Computed values

With r2SCAN+rVV10, we obtain for C10H6N2O4S2 in P21/c a d_NN(C–H) of 1.09 Å, a d_NN(C–O) of 1.21 Å, a first-neighbor distance r(C–C) of 1.34 Å, a d_NN(C–N) of 1.38 Å and a d_NN(C–S) of 1.74 Å.
With r2SCAN+rVV10, we obtain for CsEr3Se5 in Pnma an average volume per atom of 30.1 Å³ per atom.
With r2SCAN meta-GGA, we obtain for Ti4NbN4 in I4/m an interband contribution to ε_2 at 3 eV of 9.4 and an interband contribution to ε_2 at 5 eV of 7.2.
Calculations on AgH4Te in C2/m with r2SCAN+rVV10 shifted to the HSE06 gap yield a long-wavelength refractive index of 2.30, an ε_∞ of 5.28, a n at 589 nm of 2.40, a long-wavelength Δn of 0.299, a Δn(589 nm) of 0.262 and an energy at which direct absorption first reaches 1 per micrometre of 1.25 eV.
Calculations on Y3NiSn3Ge2 in P-62m with r2SCAN meta-GGA yield a per-atom electron population of the occupied Sn(5p) states of 2.7, an occupied Sn 5p band centre relative to E_F of -3.63 eV, a per-atom electron population of the occupied Ge(4s) states of 1.4, an occupied Ge 4s band centre relative to E_F of -8.71 eV, a per-atom electron population of the occupied Ge(4p) states of 3.0 and an occupied Ge 4p band centre relative to E_F of -2.99 eV.
Calculations on TiVIn2 in P4/mmm with r2SCAN meta-GGA yield a main component V_zz of the EFG tensor at Ti of 2.60 ×10²¹ V/m², an EFG asymmetry (Ti) of 0.00, a magnitude of the Ti quadrupole coupling constant of 15.5 MHz, a highest zero-field quadrupole resonance frequency of the Ti nuclei of 3.32 MHz, a main component V_zz of the EFG tensor at V of -0.91 ×10²¹ V/m² and an EFG asymmetry (V) of 0.00.
Calculations on Ba2HfIrO6 in Fm-3m with r2SCAN meta-GGA yield a G of 91.1 GPa, an E-modulus of 234 GPa, a ν of 0.29, a density ρ of 9.00 g cm⁻³, a bulk modulus under hydrostatic loading of 183 GPa and a universal elastic anisotropy (A_U) of 0.11.
With r2SCAN meta-GGA, we obtain for Pd2PtSn8 in P-1 a ΔH_f of -0.19 eV atom⁻¹.
Calculations on Fe5Si in C2/m with r2SCAN meta-GGA yield an average volume per atom of 11.5 Å³ per atom.
Calculations on CaAuF4 in I4/mcm with HSE06 hybrid DFT yield a computed band gap E_g of 3.09 eV.
Calculations on Pt8InGa2 in C2/m with r2SCAN meta-GGA yield a worst-axis ρ_0λ of 19.4 ×10⁻¹⁶ Ω m².
With r2SCAN+rVV10, we obtain for Li2ZnGeBr6 in P1 an average volume per atom of 26.7 Å³ per atom.